Computed values

Task: estimate the DFT-r2SCAN result for SrCaMg$_{2}$Zn$_{2}$Ge$_{4}$ (C222, No. 21) (+1% uniaxial strain parallel to [001]).
Answer: maximum distance from Ca to its first-shell neighbors 3.528 Å and mean strain normal to the load axis -0.273 %